compound; case; method; remark; result
amorphous oxide with a metal composition of In:Ga:Zn = 1:3:6; "In atom (neighbours O at 2.05, 2.09, 2.10, 2.18 and 2.24 Å; nearest metal Zn at 2.98 Å; 3.6 Å from the defect) at an O vacancy holding one H (charge 0; as H on metal; the missing O was bonded to 3 In and 1 Zn; nearest metals Zn at 2.3 Å, In at 2.3 Å, In at 2.3 Å, In at 2.6 Å and In at 3.0 Å)"; r²SCAN; "not checked against measurements; a learned potential made the glass; it may ionize in a larger cell; this method's Ga and In couplings were 30 to 70% too small in two measured radicals; the isotropic part lacks core polarization; this form is never the stable one in HSE06"; "isotropic ¹¹⁵In HFCC 126 MHz; smallest-magnitude principal value of the ¹¹⁵In hyperfine tensor 124 MHz; ¹¹⁵In hyperfine coupling tensor principal component (intermediate in magnitude) 124 MHz; ¹¹⁵In HFCC (largest-magnitude principal component) 128 MHz"
amorphous InGaZnO4 of low density (5.24 g/cm³); "metal with the most spin at an O vacancy holding one H (charge 0; with one electron trapped on metals)"; r²SCAN; "not checked against measurements; a learned potential made the glass; this method's Ga and In couplings were 30 to 70% too small in two measured radicals; the isotropic part lacks core polarization; such forms are almost never the stable ones; some sites may ionize in a larger cell; some sites have a separate and much higher structure than the next lower charge's"; "¹¹⁵In isotropic hyperfine interaction, mean over 16 In sites 5145 MHz; ¹¹⁵In isotropic hyperfine parameter a_iso (lower end of the range over 16 sites where that metal is In) 2695 MHz; isotropic ¹¹⁵In HFCC (maximum over 16 sites with In as that atom) 7109 MHz; site-to-site 1σ variation in the isotropic hyperfine coupling of ¹¹⁵In over the 16 sites where that is In 1482 MHz; A_iso, ¹¹⁵In (mean, 7 sites bonded to 3 O) 5964 MHz; A_iso, ¹¹⁵In (mean, 9 sites bonded to 4 O) 4508 MHz"
amorphous In-Ga oxide (In:Ga = 1:5); "In atom (neighbours O at 2.09, 2.12, 2.12, 2.20, 2.22 and 2.62 Å; nearest metal Ga at 2.93 Å; 3.94 Å from the defect) at an O vacancy with one H 3.3 Å away (charge 0; as H on metal; the missing O was bonded to 3 Ga; the metals nearest to the vacant site are Ga at 1.4 Å, Ga at 1.8 Å, Ga at 2.2 Å, Ga at 3.2 Å and Ga at 3.6 Å)"; HSE06 on r2SCAN geometries; "not checked against measurements; a learned potential made the glass; this method's Ga and In couplings were 30 to 70% too small in two measured radicals; the isotropic part lacks core polarization; this form is never the stable one in HSE06"; "isotropic ¹¹⁵In HFCC 32.5 MHz; smallest-magnitude principal value of the ¹¹⁵In hyperfine tensor 32.1 MHz; ¹¹⁵In hyperfine coupling tensor principal component (intermediate in magnitude) 32.2 MHz; ¹¹⁵In HFCC (largest-magnitude principal component) 33.1 MHz"
amorphous In-Ga-Zn oxide (In:Ga:Zn = 1:4:1); "In atom (neighbours O at 2.13, 2.16, 2.20, 2.21, 2.21 and 2.25 Å; nearest metal Zn at 3.03 Å; 6.15 Å from the defect) at an O vacancy holding one H (charge 0; as H on metal; the missing O was bonded to 1 In and 2 Ga; nearest metals Ga at 1.7 Å, Ga at 2.1 Å, In at 3.0 Å, Ga at 3.2 Å and Ga at 3.3 Å)"; LAK on r2SCAN geometries; "not checked against measurements; a learned potential made the glass; it may ionize in a larger cell; the isotropic part lacks core polarization; this form is never the stable one in HSE06"; "isotropic ¹¹⁵In HFCC 101 MHz; smallest-magnitude principal value of the ¹¹⁵In hyperfine tensor 99.0 MHz; ¹¹⁵In hyperfine coupling tensor principal component (intermediate in magnitude) 99.0 MHz; ¹¹⁵In HFCC (largest-magnitude principal component) 103 MHz"
amorphous oxide with a metal composition of In:Ga:Zn = 10:1:1; "In atom (neighbours O at 2.10, 2.15, 2.20, 2.25 and 2.63 Å; H at 1.98 Å; nearest metal Zn at 3.07 Å; 1.98 Å from the defect) at an O vacancy holding one H (charge 0; as H on metal; the missing O was bonded to 4 In; nearest metals In at 1.9 Å, In at 2.0 Å, In at 2.5 Å, In at 2.9 Å and In at 4.1 Å)"; LAK on r2SCAN geometries; "not checked against measurements; a learned potential made the glass; it may ionize in a larger cell; the isotropic part lacks core polarization; this form is never the stable one in HSE06"; "isotropic ¹¹⁵In HFCC 558 MHz; smallest-magnitude principal value of the ¹¹⁵In hyperfine tensor 531 MHz; ¹¹⁵In hyperfine coupling tensor principal component (intermediate in magnitude) 534 MHz; ¹¹⁵In HFCC (largest-magnitude principal component) 610 MHz"
amorphous oxide with a metal composition of In:Ga:Zn = 2:1:1; "In atom (neighbours O at 2.05, 2.16, 2.22 and 2.44 Å; nearest metal In at 3.11 Å; 1.83 Å from the defect) with the most spin in its sphere at an O vacancy with one H 2.4 Å away (charge 0; as H on metal; the missing O was bonded to 1 In and 2 Ga; the metals nearest to the vacant site are In at 1.8 Å, In at 2.4 Å, Ga at 2.6 Å, Zn at 3.0 Å and Ga at 3.5 Å)"; LAK on r2SCAN geometries; "not checked against measurements; a learned potential made the glass; the isotropic part lacks core polarization; this form is never the stable one in HSE06"; "isotropic ¹¹⁵In HFCC 5834 MHz; smallest-magnitude principal value of the ¹¹⁵In hyperfine tensor 5719 MHz; ¹¹⁵In hyperfine coupling tensor principal component (intermediate in magnitude) 5731 MHz; ¹¹⁵In HFCC (largest-magnitude principal component) 6051 MHz"
amorphous In-Ga oxide (In:Ga = 1:2); "In atom (neighbours O at 2.03, 2.06, 2.16, 2.22 and 2.25 Å; nearest metal Ga at 3.04 Å; 7.1 Å from the defect) at an O vacancy holding one H (charge 0; as H on metal; the missing O was bonded to 2 In and 2 Ga; nearest metals Ga at 1.7 Å, Ga at 2.3 Å, In at 2.4 Å, In at 2.6 Å and Ga at 3.6 Å)"; LAK on r2SCAN geometries; "not checked against measurements; a learned potential made the glass; it may ionize in a larger cell; the isotropic part lacks core polarization; this form is never the stable one in HSE06"; "isotropic ¹¹⁵In HFCC 120 MHz; smallest-magnitude principal value of the ¹¹⁵In hyperfine tensor 113 MHz; ¹¹⁵In hyperfine coupling tensor principal component (intermediate in magnitude) 114 MHz; ¹¹⁵In HFCC (largest-magnitude principal component) 131 MHz"
amorphous ternary oxide containing indium and gallium in a mole ratio of 2 to 1; "In atom (neighbours O at 2.07, 2.12, 2.15, 2.24 and 2.36 Å; nearest metal Ga at 2.97 Å; 2.45 Å from the defect) at an O vacancy holding one H (charge 0; as H on metal; the missing O was bonded to 2 In and 2 Ga; nearest metals In at 1.8 Å, Ga at 2.1 Å, In at 2.5 Å, Ga at 2.9 Å and In at 3.0 Å)"; r²SCAN; "not checked against measurements; a learned potential made the glass; it may ionize in a larger cell; this method's Ga and In couplings were 30 to 70% too small in two measured radicals; the isotropic part lacks core polarization; this form is never the stable one in HSE06"; "isotropic ¹¹⁵In HFCC 1102 MHz; smallest-magnitude principal value of the ¹¹⁵In hyperfine tensor 1048 MHz; ¹¹⁵In hyperfine coupling tensor principal component (intermediate in magnitude) 1050 MHz; ¹¹⁵In HFCC (largest-magnitude principal component) 1209 MHz"
amorphous In-Ga-Zn oxide (In:Ga:Zn = 2:3:1); "In atom (neighbours O at 2.09, 2.11, 2.16, 2.16 and 2.44 Å; nearest metal Ga at 3.24 Å; 2.3 Å from the defect) at an O vacancy with one H 3.4 Å away (charge 0; as H on metal; the missing O was bonded to 2 In and 2 Ga; the metals nearest to the vacant site are In at 2.2 Å, In at 2.3 Å, Zn at 2.4 Å, In at 2.7 Å and Ga at 3.2 Å)"; r²SCAN; "not checked against measurements; a learned potential made the glass; this method's Ga and In couplings were 30 to 70% too small in two measured radicals; the isotropic part lacks core polarization; this form is never the stable one in HSE06"; "isotropic ¹¹⁵In HFCC 1495 MHz; smallest-magnitude principal value of the ¹¹⁵In hyperfine tensor 1471 MHz; ¹¹⁵In hyperfine coupling tensor principal component (intermediate in magnitude) 1474 MHz; ¹¹⁵In HFCC (largest-magnitude principal component) 1539 MHz"
amorphous ternary oxide containing indium and zinc in a mole ratio of 5 to 1; "In atom (neighbours O at 2.03, 2.04, 2.04 and 2.08 Å; H at 2.20 Å; nearest metal Zn at 3.08 Å; 2.2 Å from the defect) at interstitial H (charge 0; as H on metal; nearest metals Zn at 1.8 Å, In at 2.2 Å, In at 2.8 Å, In at 3.0 Å and Zn at 3.1 Å)"; LAK on r2SCAN geometries; "a learned potential made the glass; the structure isn't a minimum in HSE06; the isotropic part lacks core polarization; this form is never the stable one in HSE06"; "isotropic ¹¹⁵In HFCC -210 MHz; smallest-magnitude principal value of the ¹¹⁵In hyperfine tensor -202 MHz; ¹¹⁵In hyperfine coupling tensor principal component (intermediate in magnitude) -209 MHz; ¹¹⁵In HFCC (largest-magnitude principal component) -218 MHz"
amorphous oxide with a metal composition of In:Ga:Zn = 4:2:3; "In atom (neighbours O at 2.11, 2.12, 2.13, 2.18, 2.19 and 2.36 Å; nearest metal Zn at 3.12 Å; 7.28 Å from the defect) at an O vacancy holding one H (charge 0; as H on metal; the missing O was bonded to 1 In, 1 Ga and 1 Zn; nearest metals Ga at 2.1 Å, Zn at 2.2 Å, In at 2.5 Å, Zn at 3.0 Å and Zn at 3.5 Å)"; HSE06 on r2SCAN geometries; "not checked against measurements; a learned potential made the glass; it may ionize in a larger cell; this method's Ga and In couplings were 30 to 70% too small in two measured radicals; the isotropic part lacks core polarization; this form is never the stable one in HSE06"; "isotropic ¹¹⁵In HFCC 53.7 MHz; smallest-magnitude principal value of the ¹¹⁵In hyperfine tensor 52.4 MHz; ¹¹⁵In hyperfine coupling tensor principal component (intermediate in magnitude) 52.5 MHz; ¹¹⁵In HFCC (largest-magnitude principal component) 56.1 MHz"
amorphous form of In2O3; "In atom (neighbours O at 2.07, 2.09, 2.17, 2.18 and 2.30 Å; nearest metal In at 3.14 Å; 5.12 Å from the defect) at an O vacancy with one H 3.3 Å away (charge 0; as H on metal; the missing O was bonded to 3 In; the metals nearest to the vacant site are In at 1.6 Å, In at 2.1 Å, In at 2.4 Å, In at 3.1 Å and In at 3.8 Å)"; LAK on r2SCAN geometries; "not checked against measurements; a learned potential made the glass; the isotropic part lacks core polarization; this form is never the stable one in HSE06"; "isotropic ¹¹⁵In HFCC 100 MHz; smallest-magnitude principal value of the ¹¹⁵In hyperfine tensor 96.0 MHz; ¹¹⁵In hyperfine coupling tensor principal component (intermediate in magnitude) 97.0 MHz; ¹¹⁵In HFCC (largest-magnitude principal component) 106 MHz"